r2SCAN gives an N dangling bond (backed by three Ga) near the interface of Si3N4 on the polar faces of Al0.25Ga0.75N (0.9 Å into the Al0.25Ga0.75N from interface 2, the N face, (000-1), of Al0.25Ga0.75N against Si3N4, total charge 0, reaction: N-H + H′2 → N-H′ + HH′) (remark: one path at one site in one model; an end point may not be fully relaxed; more than one step, with one saddle converged; not checked against measurements) an energy of the transition state relative to the neutral passivated site alone and H2 in the gas of 1.70 eV.

HSE06 gives an Si2=N• dangling bond near the Si3N4/polar GaN interfaces (2.4 Å into the amorphous Si3N4 from interface 2, the N face, (000-1), of GaN against Si3N4, total charge 0, reaction: N-H + H′2 → N-H′ + HH′) (remark: one path at one site in one model; an end point may not be fully relaxed; more than one step, with one saddle converged; not checked against measurements) an energy of the transition state relative to the neutral passivated site alone and H2 in the gas of 1.53 eV.